| crystal | space group | case | functional | remark | result | experiment |
|---|---|---|---|---|---|---|
| V2AlC MAX phase | P6_3/mmc | -2% uniaxial strain along [11-20] | DFT-r2SCAN | - | c-axis lattice parameter 13.18 Å; density 5.003 g/cm³; mean nearest-neighbour distance 2.179 Å; shortest C nearest-neighbour distance 1.998 Å; maximum distance from C to its first-shell neighbors 2.015 Å; average transverse strain 0.432 % | unstrained V2AlC (MAX phase, P63/mmc): a = 2.91, c = 13.1 Å (single crystal); unstrained V2AlC (P63/mmc): density = 4.81 g/cm³ (polycrystal) |
| α-HfNCl | - | - | r2SCAN+D3(BJ) | doubtful: two programs disagree under rev-vdW-DF2 | c-axis lattice parameter 8.015 Å | - |
| BaO2 | Cmcm | -1.2% uniaxial strain along [010] | DFT-PBEsol | - | c-axis lattice parameter 5.163 Å; density 4.731 g/cm³; mean nearest-neighbour distance 1.852 Å; shortest O nearest-neighbour distance 1.475 Å; maximum distance from O to its first-shell neighbors 1.475 Å | unstrained BaO2 (tetragonal, I4/mmm): density = 5.43 g/cm³ |
| MgVI4 | R-3m | +2.4% uniaxial strain along [11-20] | r2SCAN+D3(BJ) | - | c-axis lattice parameter 40.73 Å; density 4.774 g/cm³; mean nearest-neighbour distance 2.872 Å; shortest Mg nearest-neighbour distance 2.895 Å; maximum distance from Mg to its first-shell neighbors 2.933 Å; average transverse strain -0.560 % | - |